Q: What does N12 give for v_Ga⁰ in GaAl3PSb3 (R3m) (32-atom supercell, referenced to the pure elements) (remark: doubtful: it includes the strain energy of another functional's geometry)?
A: The E_f is 3.10 eV.

Q: What does r2SCAN give for Pd_Bi⁰ in Sr-Pd-Bi compound SrPd4Bi2 (I4/mcm) (28-atom supercell, referenced to the pure elements) (remark: doubtful)?
A: The E_f is 0.92 eV.

Q: What does BEEF-vdW give for H_i⁰ in zirconium telluride (Zr7Te) (Fm-3m) (32-atom simulation cell, Zr-rich chemical potentials) (remark: doubtful: it includes the strain energy of another functional's geometry)?
A: The E_f is -0.29 eV.

Q: What does LDA give for v_As⁰ in lithium manganese arsenide (LiMnAs) (P4/nmm) (24-atom supercell, referenced to the pure elements) (remark: doubtful: it includes the strain energy of another functional's geometry)?
A: The E_f is 3.83 eV.

Q: What does PET-OMat-S+D3(BJ) (machine-learned potential) give for v_S⁰ (site 2 of 2) in ordered CdS0.6Se0.4 (Immm) (30-atom supercell, referenced to the pure elements)?
A: The E_f is 2.52 eV.

Task: estimate the HSE06 result for a neutral N interstitial in Ta3WS7Se (Cm) (36-atom cell, from the pure elements) (remark: doubtful: it includes the strain energy of another functional's geometry).
Answer: E_f 1.75 eV

Task: estimate the HSE06 result for v_W⁰ (next to 4 Mo and 4 W) in ordered W0.75Mo0.25 (P4/mmm) (32-atom simulation cell, W-rich chemical potentials) (remark: doubtful: it includes the strain energy of another functional's geometry).
Answer: E_f 4.17 eV

Task: estimate the PET-OMat-S (machine-learned potential) result for v_Pt⁰ (site 1 of 2) in Ca-Pt-Au compound Ca8Pt5Au (I-4) (28-atom supercell, referenced to the pure elements).
Answer: E_f 1.29 eV

Q: What does LDA give for a neutral Al vacancy (8-fold site) in Sc4MoAl3 (I4/mmm) (32-atom cell, from the pure elements) (remark: doubtful: it includes the strain energy of another functional's geometry)?
A: The E_f is 2.42 eV.

Q: What does PBEsol give for v_Ta⁰ in Ta-W-Cr compound TaWCr2 (Fm-3m) (32-atom supercell, referenced to the pure elements)?
A: The E_f is 4.78 eV.

Task: estimate the PBEsol result for a neutral H interstitial in Ag3PO4 (R3c) (32-atom cell, from the pure elements).
Answer: E_f 0.11 eV

Q: What does PET-OMat-S (machine-learned potential) give for v_Fe⁰ (site 3 of 4) in Fe-Co compound Fe7Co (R-3m) (32-atom simulation cell, Co-rich chemical potentials)?
A: The E_f is 1.93 eV.

Task: estimate the r2SCAN result for Au_Se⁰ in Cs5AuO2Se (P4/mmm) (36-atom supercell, referenced to the pure elements).
Answer: E_f 3.32 eV

Task: estimate the LDA result for Sc_Mg⁰ (next to 4 Mg and 4 Zn) in Mg-Sc-Zn compound Mg2ScZn (F-43m) (32-atom supercell, referenced to the pure elements) (remark: doubtful: it includes the strain energy of another functional's geometry).
Answer: E_f -0.12 eV

Q: What does MACE-MPA-0 (machine-learned potential) give for Co_B⁰ in cerium cobalt boride (CeCo3B2) (P6/mmm) (36-atom supercell, referenced to the pure elements)?
A: The E_f is 2.15 eV.

Q: What does PBEsol give for a neutral La-on-Pt antisite in CaLaPt2Ni6B2 (P6/mmm) (36-atom cell, from the pure elements)?
A: The E_f is 0.96 eV.

Task: estimate the PBEsol result for a neutral Au-on-Y antisite in YAuBi2 (P4/mmm) (32-atom cell, from the pure elements).
Answer: E_f 2.66 eV

Q: What does BEEF-vdW give for v_Pt⁰ (site 3 of 3) in calcium platinum copper germanide (Ca2Pt4CuGe3) (P-4m2) (30-atom supercell, referenced to the pure elements) (remark: doubtful: it includes the strain energy of another functional's geometry)?
A: The E_f is 0.88 eV.

Q: What does HSE06 give for a neutral N vacancy in LiCa2NSe (P4/mmm) (40-atom cell, from the pure elements) (remark: doubtful: it includes the strain energy of another functional's geometry)?
A: The E_f is 3.45 eV.

Task: estimate the optB86b-vdW result for O_i⁰ in Al3PSb2 (Pm) (48-atom supercell, referenced to the pure elements) (remark: doubtful: it includes the strain energy of another functional's geometry).
Answer: E_f -2.74 eV

Q: What does LDA give for Ni_Al⁰ (site 3 of 3) in Sc-Ni-Al compound Sc2NiAl8 (P4/mmm) (44-atom supercell, referenced to the pure elements) (remark: doubtful: it includes the strain energy of another functional's geometry)?
A: The E_f is 0.04 eV.

Q: What does HSE06 give for v_La⁰ in La-Pd-Bi compound LaPd6Bi (P4/mmm) (32-atom supercell, referenced to the pure elements) (remark: doubtful: it includes the strain energy of another functional's geometry)?
A: The E_f is 4.91 eV.

Q: What does r²SCAN+SOC give for v_Cu⁰ in Pt-Cu compound Pt5Cu3 (R-3m) (32-atom simulation cell, Cu-rich chemical potentials) (remark: doubtful)?
A: The E_f is 1.17 eV.

Q: What does r2SCAN give for v_Cu⁰ (site 3 of 3) in Y-Zr-Cu compound YZr2Cu9 (R-3m) (36-atom supercell, referenced to the pure elements)?
A: The E_f is 1.57 eV.

Task: estimate the r2SCAN result for v_Al⁰ in antiperovskite Sm3AlC (40-atom supercell, referenced to the pure elements).
Answer: E_f 1.05 eV

Q: What does HSE06 give for v_Se⁰ (site 1 of 5) in Ta2W2S3Se5 (P3m1) (48-atom supercell, referenced to the pure elements) (remark: doubtful: it includes the strain energy of another functional's geometry)?
A: The E_f is 3.51 eV.

Task: estimate the LDA result for Cl_i⁰ in manganese nickel chloride (MnNiCl6) (P-31m) (24-atom supercell, referenced to the pure elements) (remark: doubtful: it includes the strain energy of another functional's geometry).
Answer: E_f 0.46 eV

Task: estimate the r2SCAN result for Zn_Ag⁰ (site 1 of 5) in Ag-Zn-Ga compound Ag12Zn3Ga (P4/mmm) (32-atom supercell, referenced to the pure elements) (remark: doubtful).
Answer: E_f 0.04 eV

Q: What does mBEEF give for a neutral Ni-on-Nb antisite in NbNi2 (I4/mmm) (27-atom cell, Ni-rich) (remark: doubtful: it includes the strain energy of another functional's geometry)?
A: The E_f is 0.67 eV.

Q: What does SevenNet-0 (machine-learned potential) give for a neutral Pd vacancy in BaSrPdAl (R3m) (28-atom cell, from the pure elements)?
A: The E_f is 2.16 eV.

Q: What does PBEsol give for N_i⁰ in Mg-Rh-In compound Mg2RhIn3 (Pmma) (24-atom supercell, referenced to the pure elements)?
A: The E_f is 1.33 eV.

Q: What does LDA give for a neutral C vacancy (next to 6 Ti) in Ti3WAl2C2 (P3m1) (32-atom cell, from the pure elements) (remark: doubtful: it includes the strain energy of another functional's geometry)?
A: The E_f is 3.13 eV.